Computed values

BiAl₂Rb₂AsH₂ [Pm], under uniaxial strain of -2.4% in the [010] direction, other dimensions fixed
functional: PBEsol
average electron effective mass: 0.13 mₑ

BiCu₂SbS₂Cl₄ [Amm2]
functional: r2SCAN
average electron effective mass: 0.46 mₑ

Ne [Im-3m], under biaxial strain of +1% in the (001) plane
functional: TASK
average electron effective mass: 0.78 mₑ
experiment: unstrained Ne (solid, Fm-3m): electron mass = 0.5 m_e (from Wannier series of methyl iodide impurity, impurity absorption spectra)

C₄H₈N₂O₂Se [P-1], under 3 GPa
functional: HISS
remark: doubtful
average electron effective mass: 2.48 mₑ

GaIrTiSr [F-43m]
functional: HLE16
remark: doubtful
average electron effective mass: 0.34 mₑ

ZnS [P6₃mc]
functional: r2SCAN
average electron effective mass: 0.20 mₑ
experiment: ZnS (phase not stated): electron mass = 0.27 m_e (300 K, zincblende and wurtzite not distinguished)

CS₂ [Cmce], under 4 GPa
functional: r2SCAN+rVV10
average electron effective mass: 0.84 mₑ

Al₂CuS₃I [Cm]
functional: mBJ
average electron effective mass: 0.54 mₑ

Cs2SnF6 [Fm-3m]
functional: PBEsol
average electron effective mass: 0.70 mₑ

CdPbSe₂ [P6₃mc], -1.5% strain applied along the [11-20] axis
functional: LDA
remark: doubtful
average electron effective mass: 0.24 mₑ

Al₃B₂As₅ [Imm2]
functional: MS0
average electron effective mass: 0.33 mₑ

NOBrF₄ [I4cm], under 1 GPa
functional: HSE06+D3
average electron effective mass: 2.48 mₑ